With PET-OMat-S (machine-learned potential), we obtain for indium aluminum gallium nitride (In3AlGa2N6) (C2/m) a compression modulus of 179 GPa.
Calculations on the Pt-Co-Ni compound Pt2Co5Ni (Immm) with MACE-MPA-0 (machine-learned potential) yield a compression modulus of 220 GPa.
Calculations on ordered Si0.5Ge0.2Sn0.3 (R3m) with MACE-MPA-0 (machine-learned potential) yield a compression modulus of 69 GPa.
Calculations on C3Ge5 (P-43m) with MACE-MPA-0 (machine-learned potential) yield a compression modulus of 178 GPa.
Calculations on magnesium ruthenium nitride (MgRuN2) (R3m) with SevenNet-l3i5 (machine-learned potential) yield a compression modulus of 141 GPa.
Calculations on AlGaTeSe (P3m1) with PBE+D3(BJ) yield a compression modulus of 29 GPa.
With PET-MAD-S 1.6 (machine-learned potential), we obtain for the Mg-Au-Pb-Sn compound MgAu2PbSn2 (R3m) a compression modulus of 64 GPa.
Calculations on GeMgO6SnZn (R3) with MACE-MPA-0 (machine-learned potential) yield a compression modulus of 155 GPa.
Calculations on LiNbO3-type magnesium metasilicate with PBEsol yield a compression modulus of 233 GPa. Measurements on MgSiO3 (enstatite, orthorhombic pyroxene) find a bulk modulus of 107.8 GPa (298 K, adiabatic, isotropic average).
Calculations on TiCu (Amm2) with SevenNet-0 (machine-learned potential) yield a compression modulus of 107 GPa.
With PBE, we obtain for lanthanum lutetium rhodium boride (LaLuRh6B4) (P6/mmm) a compression modulus of 206 GPa.
With PET-OMat-S (machine-learned potential), we obtain for GePd6Si2 (P-62m) a compression modulus of 164 GPa.
With MACE-MPA-0 (machine-learned potential), we obtain for ordered Ta0.5Nb0.5N (Pmm2) a compression modulus of 410 GPa.
Calculations on Ge2N8Si3Sn (Pm) with PET-OMat-S (machine-learned potential) yield a compression modulus of 164 GPa.
Calculations on GeO8PbSiSn (Pmmm) with MACE-MPA-0 (machine-learned potential) yield a compression modulus of 180 GPa.
Calculations on ordered Si2.5Ge1.5C (I-4m2) with MACE-MPA-0 (machine-learned potential) (remark: doubtful: it relaxed to a cell whose proportions differ from the given one's by over 8%) yield a compression modulus of 93 GPa.